DFT results

According to rMS-RPBEl, O$_5$Sc$_2$Sr$_2$ (C2/m, No. 12) has a calculated largest spacing between adjacent energy levels near the Fermi level of 4.148 eV and a calculated gap between the highest occupied and lowest unoccupied levels of 4.148 eV.
At the rMS-RPBEl level, chalcostibite CuS$_2$Sb shows a calculated largest spacing between adjacent energy levels near the Fermi level of 0.826 eV and a calculated gap between the highest occupied and lowest unoccupied levels of 0.826 eV. Experimentally, it has a band gap of 1.5 eV (approximate).
According to LDA, a neutral O$_{\mathrm{i}}$ center in alpha-cristobalite GeO$_2$ (P4$_1$2$_1$2, No. 92) (24-atom cell) has a calculated largest spacing between adjacent energy levels near the Fermi level of 2.350 eV and a calculated gap between the highest occupied and lowest unoccupied levels of 2.350 eV. In experiments on undoped GeO2 (rutile, P42/mnm), the optical gap is 5.35 eV (direct-allowed transition).
At the LDA level, a neutral V$_{\mathrm{Te}}$ center (site 3 of 6) in Sc$_2$Te$_3$ (P$\bar{1}$, No. 2) (40-atom cell) shows a calculated largest spacing between adjacent energy levels near the Fermi level of 0.425 eV and a calculated gap between the highest occupied and lowest unoccupied levels of 0.000 eV.
At the HSE06 level, a Co$_{\mathrm{Ge}}$ center in CdGeP$_2$ chalcopyrite (1 in 8) (remark: doubtful) shows a calculated largest spacing between adjacent energy levels near the Fermi level of 0.590 eV. In experiments on undoped CdGeP2 (I-42d), the band gap is 1.8 eV.
At the LC-ωPBE level, Cd$_3$Hg$_2$Se$_6$Zn (Pm, No. 6) shows a calculated largest spacing between adjacent energy levels near the Fermi level of 5.523 eV and a calculated gap between the highest occupied and lowest unoccupied levels of 5.523 eV.
At the TASK level, a neutral V$_{\mathrm{O}}$ center (site 1 of 2) in β-CO$_2$Rb (32-atom cell) (remark: doubtful) shows a calculated largest spacing between adjacent energy levels near the Fermi level of 3.050 eV.
According to HSE06, a Ge$_{\mathrm{C}}$ center (site 6 of 6) in C$_3$Si$_2$ (Cm, No. 8) (1 in 30) has a calculated largest spacing between adjacent energy levels near the Fermi level of 1.512 eV and a calculated gap between the highest occupied and lowest unoccupied levels of 1.512 eV.